MVS run on Hf5ZrSe8 (P1), uniaxial strain ∥ [001]: -1% finished: electronic density of states near the Fermi level (within about 0.4 eV) = 0.427 states/eV per atom
HISS run on hcp argon, at 1 GPa finished: calculated direct gap E_g,dir = 11.35 eV, directionally averaged hole effective mass (harmonic mean) = 2.531 m0 [observed: Ar (solid, Fm-3m) at ambient pressure: band gap = 13.85 eV (exciton series limit, solidified gas, electron energy loss)]